{"compound": "the gas-phase reaction HfBr(NMe2)3 → HfBr(NMe2)2 + NMe2", "method": "r2SCAN-D4//PBE0-D3(BJ)", "remark": "not checked against measurements", "BDE at 298 K [kJ mol⁻¹]": 378.7}
{"compound": "the gas-phase reaction Hf(OMe)3(OEt) → Hf(OMe)3 + OEt", "method": "r2SCAN-D4//PBE0-D3(BJ)", "remark": "not checked against measurements", "BDE at 298 K [kJ mol⁻¹]": 459.2}
{"compound": "gas-phase reaction Hf(NMe2)3(OtBu) → Hf(NMe2)3 + OtBu", "method": "PBE0-D3(BJ)", "remark": "not checked against measurements", "BDE at 298 K [kJ mol⁻¹]": 494.4, "ΔrS(298 K, 1 bar) [J/(mol K)]": 172}
{"compound": "gas-phase reaction Sc(guan)3 → Sc(guan)2 + guan", "system": "guan: N,N'-diisopropyl-2-dimethylamidoguanidinato", "method": "r2SCAN-D4//PBE0-D3(BJ)", "remark": "not checked against measurements; the functionals disagree widely", "BDE at 298 K [kJ mol⁻¹]": 433.7}
{"compound": "the gas-phase reaction TeCl → Te + Cl", "method": "ωB97M(2)//PBE0-D3(BJ)", "remark": "spin-orbit coupling is treated only roughly", "BDE at 298 K [kJ mol⁻¹]": 259.3}
{"compound": "gas-phase reaction SiMe3Et → SiMe2Et + Me", "method": "PBE0-D3(BJ)", "BDE at 298 K [kJ mol⁻¹]": 372.0, "ΔrS(298 K, 1 bar) [J/(mol K)]": 170}
{"compound": "gas-phase reaction Rh(MeCp)(C4H6) → Rh(C4H6) + MeCp", "system": "C4H6: butadiene", "method": "PBE0-D3(BJ)", "remark": "not checked against measurements", "BDE at 298 K [kJ mol⁻¹]": 419.0, "ΔrS(298 K, 1 bar) [J/(mol K)]": 220}
{"compound": "gas-phase reaction BH2(OH) → BH2 + OH", "method": "ωB97M(2)//PBE0-D3(BJ)", "remark": "not checked against measurements", "BDE at 298 K [kJ mol⁻¹]": 636.8}
{"compound": "gas-phase reaction GeMe3(hfac) → GeMe3 + hfac", "system": "hfac: hexafluoroacetylacetonato", "method": "ωB97M(2)//PBE0-D3(BJ)", "remark": "not checked against measurements", "BDE at 298 K [kJ mol⁻¹]": 376.4}
{"compound": "gas-phase reaction Pt(CO)3(SMe2) → Pt(CO)3 + Me2S", "method": "PBE0-D3(BJ)", "remark": "not checked against measurements", "BDE at 298 K [kJ mol⁻¹]": 45.1, "ΔrS(298 K, 1 bar) [J/(mol K)]": 146}
{"compound": "gas-phase reaction Hf(CH2tBu)(NMe2)3 → Hf(NMe2)3 + CH2tBu", "method": "CCSD(T)//PBE0-D3(BJ)", "remark": "not checked against measurements", "BDE at 298 K [kJ mol⁻¹]": 320.1}
{"compound": "gas-phase reaction BiH2(NH2) → BiH2 + NH2", "method": "PBE0-D3(BJ)", "remark": "not checked against measurements", "BDE at 298 K [kJ mol⁻¹]": 210.0, "ΔrS(298 K, 1 bar) [J/(mol K)]": 142}